Calculated properties

We ran DFT (LDA) on a neutral Cl vacancy (site 2 of 2) in Cs4HCl2Br [P2/m] (32-atom cell) and found that its net spin magnetic moment per cell is 1 μB and its largest on-site spin moment is 0.237 μB.
We ran MACE-MPA-0 (machine-learned potential) on a neutral vacant Te site in ZrSnS2Te2 [P-3m1] (24-atom supercell, referenced to the pure elements) (remark: doubtful: it includes the strain energy of another functional's geometry) and found that its ΔEf is 0.3 eV.
We ran r²SCAN+rVV10 on the (100) face of Ti-Pt-Au compound TiPtAu [P4/nmm] (t_film = 10.1 Å) and found that its electronic density of states near the Fermi level (within about 0.2 eV) is 0.705 states/eV per atom.
When a Lu dopant on a W site (site 2 of 2) in γ-WO3 (site fraction 1/8) is calculated with RS-DDH, the computed E_gap (HOMO-LUMO) is 2.000 eV, the net spin magnetic moment per cell is 3 μB and the largest on-site spin moment is 0.751 μB.
We ran DFT-r2SCAN on a neutral Ag-on-Mg antisite in MgAg3Ga3 [R-3] (28-atom cell, from the pure elements) and found that its ΔEf is 0.6 eV.
We ran r²SCAN+D3(BJ) on an I dopant on a Te site (site 2 of 5) in Pt4S3Te5 [P3m1] (site fraction 1/20) and found that its electronic density of states near the Fermi level (within about 0.4 eV) is 0.333 states/eV per atom.
When W3Se4STe [P1] is calculated with HSE06+D3, the computed bandgap energy is 1.4 eV.
We ran r²SCAN+D3(BJ) on the (100) face of Ca-Ga-Sn compound CaGa2Sn [Pnma] (t_film = 10.7 Å) and found that its work function Φ is 3.7 eV.
When the (100) surface of Au5Ag2Cu [I4/mmm] (4.0 Å film) is calculated with HISS, the work function Φ is 4.9 eV.
We ran DFT-PBEsol on a (110) film of Mn-Pd-Cu compound MnPd4Cu4 (~11 Å thick, indexed on the ordered crystal's axes) and found that its electronic density of states near the Fermi level (within about 0.2 eV) is 0.461 states/eV per atom, its electron spin polarization in an energy window around EF is 1.73 % and its largest on-site spin moment is 3.654 μB.
When LiSn3BiTe5 (lithium tin bismuth telluride) [R3m] is calculated with DFT-HSE06, the enthalpy of formation is -0.4 eV atom⁻¹.
We ran DFT-PBEsol on Mo substituting for Si in Si [Ia-3] (1 in 64) (remark: doubtful: the moment doesn't fit the electron count, so bands are partly filled on this k-mesh) and found that its net spin magnetic moment per cell is 1.669 μB and its largest on-site spin moment is 0.760 μB.
When the Ag-Cu-Al compound AgCuAl4 [P3m1] is calculated with EAM (force field), the second-order elastic constant C44 is 30.05 GPa, the Poisson's ratio (Hill) is 0.348, the longitudinal sound speed in the polycrystalline material is 5.345 km s⁻¹, the vt (polycrystal) is 2.583 km s⁻¹ and the elastic Debye temperature θD is 343.2 K.
When In4GaP3Sb2 [F222] is calculated with DFT-HSE06, the computed maximum bandgap in the neighbourhood of the Fermi energy is 0.517 eV and the computed E_gap (HOMO-LUMO) is 0.517 eV.
When a Ni dopant on an Ir site in La-Ir-Ga compound La2Ir3Ga [R-3m] (site fraction 1/12) is calculated with r²SCAN+rVV10, the ΔE_sub is 0.7 eV.
When a sheet of NiSe2 (nickel selenide) [P-3m1] (5L) is calculated with rVV10, the cleavage energy Ecl is 0.7 J m⁻².